First-principles data

HSE run on gallium monoarsenide (GaAs), (H_i–O_As) defect complex, charge +1, spin 1/2, about Cs symmetry, nucleus: As with 4 Ga at 2.45 Å, 6.09 Å from the atom with the most spin, mean of 2 alike (remark: this charge is never the stable one; the isotropic part lacks core polarization; in a test radical the isotropic part was over 25% off the all-electron value) finished: isotropic hyperfine coupling to arsenic-75 = 34.1 MHz, axial hyperfine interaction parameter b for ⁷⁵As (where A∥ = a + 2b) = 5.97 MHz